Simulation summary

## hydroxylated wurtzite ZnO(0001), with 5.6 bridging OH per nm², recoil ejection of Zn from the surface, Zn bonded to 4 O atoms of the slab and 2.37 Å lower than the highest atom, initial velocity along the outward normal, 1.08 nm² supercell, T = 0 K
r²SCAN results
mean Zn–O anchoring bond length, pre-kick: 1.98 Å
q(Zn) of the kicked atom (Bader partitioning, before recoil): 1.27 e
average Bader charge on the bonded O neighbours prior to recoil: -1.28 e